Task: estimate the SevenNet-l3i5 (machine-learned potential) result for Cr substituting for Mn in MnB (space group Cmcm) (1 in 12).
Answer: ΔE_sub -0.12 eV

Q: What does r2SCAN+rVV10 give for Fe substituting for Hg in Cu2HgSiS4 (space group Pmn21) (1 in 4)?
A: The ΔE_sub is -0.49 eV.